Simulation summary

Formula & Space group & Theory & Result \\
\hline
Sr3LaFe2Ta2O12 & P1 & r2SCAN+U & distance between the nearest tantalum and oxygen atoms 1.93 Å; distance between the nearest iron and oxygen atoms 2.02 Å; distance between the nearest lanthanum and oxygen atoms 2.42 Å; distance between the nearest strontium and oxygen atoms 2.50 Å \\
Ag$_{3}$Sc$_{2}$SnSe$_{6}$ & C2/m & r2SCAN & distance between the nearest scandium and selenium atoms 2.71 Å; distance between the nearest silver and selenium atoms 2.76 Å; distance between the nearest tin and selenium atoms 2.84 Å \\
La$_{2}$GeSb$_{4}$ & P-4m2 & r2SCAN+rVV10 & distance between the nearest germanium and antimony atoms 2.85 Å; nearest-neighbour spacing d(Sb–Sb) 3.09 Å; distance between the nearest lanthanum and antimony atoms 3.30 Å \\
CeSe4Br6 & P-1 & r2SCAN+rVV10 & nearest-neighbour spacing d(Se–Se) 2.32 Å; distance between the nearest cerium and bromine atoms 2.74 Å \\
Cs$_{2}$Bi$_{2}$Al$_{2}$O$_{7}$ & P-3m1 & r2SCAN & distance between the nearest aluminum and oxygen atoms 1.73 Å; distance between the nearest bismuth and oxygen atoms 2.06 Å; distance between the nearest cesium and oxygen atoms 3.17 Å \\
BaPtAuBiSb & P2$_{1}$/m & r2SCAN+rVV10 & distance between the nearest platinum and antimony atoms 2.69 Å; distance between the nearest platinum and bismuth atoms 2.78 Å; distance between the nearest gold and bismuth atoms 2.89 Å; distance between the nearest barium and gold atoms 3.41 Å \\
TlSc$_{2}$IO$_{8}$ & Cmmm & r2SCAN & distance between the nearest iodine and oxygen atoms 1.88 Å; distance between the nearest scandium and oxygen atoms 2.06 Å; distance between the nearest thallium and oxygen atoms 2.07 Å \\
MgAg$_{3}$Ga$_{3}$ & R-3 & r2SCAN & distance between the nearest silver and gallium atoms 2.56 Å; distance between the nearest magnesium and silver atoms 2.74 Å \\
RbTc3Br10 & C2/m & r2SCAN+rVV10 & nearest-neighbour spacing d(Tc–Tc) 2.39 Å; distance between the nearest technetium and bromine atoms 2.43 Å; distance between the nearest rubidium and bromine atoms 3.32 Å \\
La3RuAl3Si2 & P-62m & r2SCAN & distance between the nearest ruthenium and aluminum atoms 2.74 Å; distance between the nearest aluminum and silicon atoms 2.88 Å; distance between the nearest lanthanum and ruthenium atoms 2.94 Å \\
TaNiTe$_{2}$ & P3m1 & r2SCAN+rVV10 & distance between the nearest nickel and tantalum atoms 2.49 Å; distance between the nearest nickel and tellurium atoms 2.54 Å \\
NaTlCaCl6 & P-31c & r2SCAN+rVV10 & distance between the nearest thallium and chlorine atoms 2.61 Å; distance between the nearest calcium and chlorine atoms 2.72 Å; distance between the nearest sodium and chlorine atoms 2.81 Å \\
Rb$_{2}$NpIr$_{3}$O$_{12}$ & R-3m & r2SCAN & distance between the nearest iridium and oxygen atoms 1.90 Å; distance between the nearest neptunium and oxygen atoms 2.06 Å; distance between the nearest rubidium and oxygen atoms 3.12 Å \\
FePdSe4 & C2/m & r2SCAN+rVV10 & distance between the nearest iron and selenium atoms 2.43 Å; distance between the nearest palladium and selenium atoms 2.52 Å \\
BaPtF$_{6}$ & R-3 & r2SCAN & distance between the nearest platinum and fluorine atoms 1.95 Å; distance between the nearest barium and fluorine atoms 2.81 Å \\
LaPd6Sn & P4/mmm & r2SCAN & nearest-neighbour spacing d(Pd–Pd) 2.80 Å; distance between the nearest palladium and tin atoms 2.80 Å; distance between the nearest lanthanum and palladium atoms 2.93 Å \\
NiPd$_{14}$Cu & Amm2 & r2SCAN & distance between the nearest nickel and palladium atoms 2.63 Å; distance between the nearest palladium and copper atoms 2.66 Å; nearest-neighbour spacing d(Pd–Pd) 2.71 Å \\
C$_{24}$H$_{28}$Cl$_{4}$N$_{4}$O$_{4}$Pt & P-1 & r2SCAN+rVV10 & distance between the nearest platinum and chlorine atoms 2.33 Å \\
C$_{24}$H$_{12}$I$_{4}$N$_{2}$ & P-1 & r2SCAN+rVV10 & distance between the nearest carbon and hydrogen atoms 1.08 Å; nearest-neighbour spacing d(C–C) 1.22 Å; distance between the nearest carbon and nitrogen atoms 1.31 Å; distance between the nearest carbon and iodine atoms 2.11 Å \\
Cs$_{2}$Cu$_{3}$FeF$_{12}$ & P1 & r2SCAN+U & distance between the nearest copper and fluorine atoms 1.88 Å; distance between the nearest iron and fluorine atoms 1.91 Å; distance between the nearest cesium and fluorine atoms 3.04 Å \\
NaPH2 & C2/c & r2SCAN & distance between the nearest phosphorus and hydrogen atoms 1.43 Å; distance between the nearest sodium and hydrogen atoms 2.66 Å \\
Ta$_{3}$Nb$_{2}$W & P2$_{1}$/m & r2SCAN & distance between the nearest tantalum and tungsten atoms 2.78 Å; distance between the nearest niobium and tungsten atoms 2.80 Å; distance between the nearest tantalum and niobium atoms 2.82 Å \\
MnS6Br2 & C2/m & r2SCAN+rVV10 & nearest-neighbour spacing d(S–S) 2.07 Å; distance between the nearest manganese and sulfur atoms 2.60 Å; distance between the nearest manganese and bromine atoms 2.66 Å \\
PmSmO$_{2}$Cl$_{2}$ & P4mm & r2SCAN & distance between the nearest samarium and oxygen atoms 2.31 Å; distance between the nearest promethium and oxygen atoms 2.32 Å; distance between the nearest promethium and chlorine atoms 3.08 Å; distance between the nearest samarium and chlorine atoms 3.08 Å \\
Cs$_{2}$Ce$_{2}$PaS$_{6}$ & C2/m & r2SCAN+rVV10 & distance between the nearest protactinium and sulfur atoms 2.74 Å; distance between the nearest cerium and sulfur atoms 2.86 Å; distance between the nearest cesium and sulfur atoms 3.52 Å \\
Sc$_{3}$MgHf$_{2}$ & P4/mmm & r2SCAN & distance between the nearest scandium and hafnium atoms 3.12 Å; nearest-neighbour spacing d(Mg–Mg) 3.22 Å; nearest-neighbour spacing d(Sc–Sc) 3.22 Å \\
Ni2CoGe & P4/mmm & r2SCAN & distance between the nearest cobalt and germanium atoms 2.52 Å; nearest-neighbour spacing d(Ni–Ni) 2.52 Å \\
CePuPBr$_{2}$ & P3m1 & r2SCAN+rVV10 & distance between the nearest plutonium and phosphorus atoms 2.85 Å; distance between the nearest cerium and phosphorus atoms 2.89 Å; distance between the nearest plutonium and bromine atoms 3.00 Å; distance between the nearest cerium and bromine atoms 3.02 Å \\
RbTl$_{2}$ZrI$_{8}$ & P-1 & r2SCAN+rVV10 & distance between the nearest zirconium and iodine atoms 2.85 Å; nearest-neighbour spacing d(I–I) 3.23 Å; distance between the nearest thallium and iodine atoms 3.36 Å; distance between the nearest rubidium and iodine atoms 3.92 Å \\
Y$_{4}$CNS$_{2}$ & P2/m & r2SCAN & distance between the nearest yttrium and carbon atoms 2.49 Å; distance between the nearest yttrium and nitrogen atoms 2.50 Å; distance between the nearest yttrium and sulfur atoms 2.78 Å \\
Ca8Ag2Ga & C2/m & r2SCAN & distance between the nearest calcium and silver atoms 3.03 Å; distance between the nearest calcium and gallium atoms 3.18 Å \\
AgZn$_{2}$In & Cm & r2SCAN & nearest-neighbour spacing d(Zn–Zn) 2.69 Å; distance between the nearest silver and zinc atoms 2.70 Å; distance between the nearest zinc and indium atoms 2.73 Å \\